## LuZrN2 (R-3m)
r2SCAN+D3(BJ)+SOC results
formation energy from the elements: -2.11 eV/atom

## LaZrN2 (R-3m)
r2SCAN+D3(BJ)+SOC results
formation energy from the elements: -1.84 eV/atom

## BaCaCu2P2 (P-3m1)
r2SCAN+D3(BJ) results
remark: doubtful: it includes the strain energy of another functional's geometry
formation energy from the elements: -0.94 eV/atom

## cubic IrNbTaTi (F-43m)
RPA@r2SCAN results
formation energy from the elements: -0.50 eV/atom